Calculations on the reaction Rh(C2H4)2(acac)* → Rh(C2H4)(acac)* + C2H4* on Rh(111) precovered with 10.2 Si per nm² (1.57 nm² cell, acac: acetylacetonate) with r2SCAN+rVV10//rev-vdW-DF2 (remark: the same calculation in rev-vdW-DF2 missed its lab check on clean surfaces' barriers; the surface itself rearranges; a bond is so stretched that an adsorbate may be little more than its pieces; an adsorbed state may be short-lived; no saddle was found on the path; the slab's lower magnetic state isn't used; further bonds break past the saddle) yield a maximum energy along the proposed reaction path, relative to the adsorbed reactant of 0.73 eV. With r2SCAN+rVV10//rev-vdW-DF2, we obtain for the reaction Ru(C6H6)(tmm)* → Ru(tmm)* + C6H6* on Ru(0001) precovered with 3.1 tmm per nm² (1.59 nm² cell, tmm: trimethylenemethane) (remark: the same calculation in rev-vdW-DF2 missed its lab check on clean surfaces' barriers; no saddle, and the path may rise further) a maximum energy along the proposed reaction path, relative to the adsorbed reactant of 4.52 eV and an apparent activation energy along the proposed path, relative to the reactant in the gas phase of 3.88 eV. With rev-vdW-DF2, we obtain for the reaction BHI2* → BHI* + I* on Mo(110) (remark: this method missed its lab check; no saddle, as the path falls straight to the products; further bonds break past the saddle) a maximum energy along the proposed reaction path, relative to the adsorbed reactant of 0.04 eV and an apparent activation energy along the proposed path, relative to the reactant in the gas phase of -1.36 eV. With optB88-vdW//rev-vdW-DF2, we obtain for the reaction Ir(C2H4)2(Cp)* → Ir(cyclo[CCHCHCHCH])(C2H4)2* + H* on Ir(111) precovered with 5.0 O per nm² (A = 1.61 nm²) (remark: the same calculation in rev-vdW-DF2 missed its lab check on clean surfaces' barriers; the barrier may be too low, as DFT didn't follow the whole path; no saddle, as the path falls straight to the products) a maximum energy along the proposed reaction path, relative to the adsorbed reactant of 0.24 eV.